{"compound": "bare W(100)", "system": "one impact of a neutral 8 eV He atom, incident along the normal, on a line that passes 1.27 Å from W at the top and 1.01 Å from W 1.5 Å below the top, slab at 0 K, depths below the host's highest atom, negative above it", "method": "r2SCAN molecular dynamics", "remark": "one trajectory, not a mean", "projectile KE after 19.6 fs [eV]": 3.53, "projectile KE after 24.9 fs [eV]": 2.96, "projectile KE after 34.2 fs [eV]": 5.26, "projectile KE after 41.9 fs [eV]": 6.69, "projectile KE after 49 fs [eV]": 7.29, "projectile KE after 55.8 fs [eV]": 7.50}
{"compound": "Si(100)-(2×1), with one F on each dimer atom", "system": "one impact of a neutral 35 eV Ar atom, incident along the normal, on a line that passes 1.31 Å from Si 2.5 Å below the top and 0.63 Å from Si 3.9 Å below the top, slab at 0 K, depths below the host's highest atom, negative above it", "method": "r2SCAN molecular dynamics", "remark": "one trajectory, not a mean", "projectile KE after 1 fs [eV]": 35.02, "projectile KE after 6 fs [eV]": 34.94, "projectile KE after 11 fs [eV]": 34.55, "projectile KE after 16.1 fs [eV]": 33.73, "projectile KE after 21.2 fs [eV]": 33.33, "projectile KE after 26.3 fs [eV]": 33.32}